The metal atom (of those within 4 Å) whose 1s level changes most at interstitial H (charge +1) in amorphous In-Ga-Zn oxide (In:Ga:Zn = 1:1:4) was studied in LAK ΔSCF on r2SCAN geometries (remark: not checked against measurements; a learned potential made the glass; most sites include a lasting rearrangement of the glass), where its 1σ spread of the In 3d core-level binding-energy shift over 5 sites where that atom is In equals 0.31 eV. Within HSE06 ΔSCF on r2SCAN geometries, the nearest metal to an H on metal at an O vacancy holding two H (charge +2) in amorphous In-Ga-Zn oxide (In:Ga:Zn = 3:1:2) (remark: not checked against measurements; a learned potential made the glass; some sites include a lasting rearrangement of the glass) is found to have a 1σ spread of the In 3d core-level binding-energy shift over 4 sites where that atom is In of 0.30 eV.